{"formula": "YInN₂", "sg": "P4/mmm, #123", "case": "+2% uniaxial strain along [110], other dimensions held", "xc": "PBE", "average nearest-neighbour interatomic distance [angstrom]": 2.407, "shortest Y–neighbor distance in the first coordination shell [angstrom]": 2.407, "maximum first-shell bond length around yttrium [angstrom]": 2.456}
{"formula": "TiSSe", "case": "two-dimensional (2D) nanosheet", "xc": "PBEsol", "average nearest-neighbour interatomic distance [angstrom]": 2.441, "z_max − z_min of the atomic positions [angstrom]": 2.974, "a [angstrom]": 3.408, "average distance from the Ti site to its 6 nearest neighbors [angstrom]": 2.469}
{"formula": "CoAu", "sg": "R3̄m, #166", "case": "on the lattice of AgAu", "xc": "PBEsol", "average nearest-neighbour interatomic distance [angstrom]": 2.866, "average distance from the Co site to its 12 nearest neighbors [angstrom]": 2.873}
{"formula": "Hf2ZrTi2N5", "sg": "R-3m", "case": "+1.5% uniaxial strain along [0001], other dimensions held", "xc": "PBE", "average nearest-neighbour interatomic distance [angstrom]": 2.214, "shortest N–neighbor distance in the first coordination shell [angstrom]": 2.179, "maximum first-shell bond length around nitrogen [angstrom]": 2.279}